When a neutral Ca antisite on the Cs site in cubic MnCaCs₂F₆ (Fm-3m) (30 atoms/cell) is calculated with DD-PBE0, the calculated widest gap near the Fermi level is 4.433 eV, the calculated gap between filled and empty levels is 2.701 eV, the net spin moment of the cell is 14 μB and the largest spin moment on one atom is 4.517 μB. We ran DFT-r2SCAN on a neutral O interstitial in LaTl5S4 (P-1) (30-atom cell) and found that its largest shift of a host atom is 1.044 Å.